DFT results

Q: What does PBE give for Ti3NbSi8 [Pmm2, #25]?
A: The density of states within about 0.4 eV of the Fermi level is 0.330 states/eV per atom.

Q: What does PBEsol give for Co6ZrGe6 [P6/mmm, #191] (+6.75% shear deformation between [0001] and [1-100])?
A: The density of states within about 0.4 eV of the Fermi level is 0.786 states/eV per atom.

Task: estimate the rev-vdW-DF2 result for Pt4SSeTe6 [P3m1] (remark: doubtful).
Answer: density of states within about 0.4 eV of the Fermi level 0.497 states/eV per atom

Q: What does WC give for Ba3RhNbO7 [I4mm] (+1.2% biaxial strain in the (100) plane) (remark: doubtful)?
A: The density of states within about 0.4 eV of the Fermi level is 0.225 states/eV per atom.

Q: What does PBE+D3(BJ) give for In5GaSbBi5 [Pmm2, #25] (ε_[010] = +1%, uniaxial)?
A: The density of states within about 0.4 eV of the Fermi level is 0.367 states/eV per atom, the energy relative to the unstrained cell is 0.353 meV/atom and the uniaxial stress, positive in tension is 0.464 GPa.

Task: estimate the PBEsol result for VNbTi2O8 [Pmmm, #47].
Answer: density of states within about 0.4 eV of the Fermi level 0.417 states/eV per atom, spin polarisation near the Fermi level 60.74 % and largest spin moment on one atom 1.243 μB

Task: estimate the revPBE result for Mo6WC7 [Cm, #8].
Answer: density of states within about 0.4 eV of the Fermi level 0.221 states/eV per atom

Task: estimate the PBE result for Sb3AlB2P6 [P31m, #157].
Answer: density of states within about 0.4 eV of the Fermi level 0.218 states/eV per atom

Q: What does PBEsol give for MoWC [Pnc2, #30]?
A: The density of states within about 0.4 eV of the Fermi level is 0.521 states/eV per atom.

Q: What does PBEsol give for Ti2CN [Cm, #8]?
A: The density of states within about 0.4 eV of the Fermi level is 0.304 states/eV per atom.

Q: What does PBE give for WTaSSe3 [Pm, #6] (ε_[100] = +1.5%, uniaxial)?
A: The density of states within about 0.4 eV of the Fermi level is 0.323 states/eV per atom.

Q: What does PBEsol give for PdSe [P42/m, #84] (ε_[110] = -3.6%, uniaxial)?
A: The density of states within about 0.4 eV of the Fermi level is 0.234 states/eV per atom, the energy relative to the unstrained cell is 5.463 meV/atom and the uniaxial stress, positive in tension is -2.363 GPa.